| Formula | Space group | System | Method | Cubic anharmonic force as a percentage of the harmonic force at classical thermal displacements | 100 × τ_4ph⁻¹/τ_total⁻¹ for heat-carrying modes | Coherence contribution to lattice thermal conductivity in percent |
|---|---|---|---|---|---|---|
| Ac4O2S3F2 | P-3m1 | 300 K | DFT-r2SCAN | 15 | 5 | 3 |
| In2CuAsS2 | I-4m2 | 300 K | DFT-r2SCAN | 21 | 19 | 1 |